Calculated properties

compound, symmetry, system, method, remark, result
ScTiNO2, "I212121, No. 24", -, DFT-PBEsol, -, electron effective mass 0.66 electron masses
MgFeO4, "Pnc2, No. 30", -, optB88-vdW+U, -, density of states within about 0.4 eV of the Fermi level 0.236 states/eV per atom; spin polarisation near the Fermi level 56.06 %; largest spin moment on one atom 2.627 μB
Na3Ca3P2Sb, "P-62m, No. 189", -, DFT-r2SCAN, -, lowest optical phonon at the zone centre (negative if imaginary) 102.4 cm⁻¹
BaPt2Cu2, "I4/mmm, No. 139", -, DFT-HSE06, without LO-TO splitting, highest zone-center phonon 164 cm⁻¹
TiTaCuC, "R3m, No. 160", -, PET-MAD-S 1.6 (machine-learned potential), without LO-TO splitting, highest zone-center phonon 663 cm⁻¹
TiIn6, "Fm-3m, No. 225", -, MACE-MPA-0 (machine-learned potential), -, bulk modulus 49 GPa
NaAgPtCl6, P312, -, DFT-PBEsol, -, elastic constant C33 21.78 GPa; elastic constant C44 3.83 GPa; Poisson's ratio (Hill average) 0.385; longitudinal speed of sound in a polycrystal 2.538 km/s; transverse speed of sound in a polycrystal 1.096 km/s; elastic Debye temperature 126.3 K
Ba2CaZn3O3S3, R3, -, DFT-HSE06, -, volume 20 Å³ per atom
ZrTi2B6, "R-3m, No. 166", keeping the Ti2GaB6 lattice, DFT-HSE06, -, calculated band gap 0.0 eV
c-trihafnium tetranitride, -, uniaxially strained by +3% along [110], DFT-r2SCAN, -, "energy relative to the unstrained cell 6.462 meV/atom; uniaxial stress, positive in tension 5.436 GPa"
YCu2Al3, P6/mmm, +3% shear strain between [0001] and [11-20], WC, -, calculated band gap 0.0 eV
ScAgCd2, "Fm-3m, No. 225", -, DFT-r2SCAN, -, lattice constant a 6.801 Å; density 7.974 g/cm³; mean distance to the nearest neighbour 2.945 Å; shortest distance from Cd to its first shell of neighbours 2.945 Å; longest distance from Cd to its first shell of neighbours 2.945 Å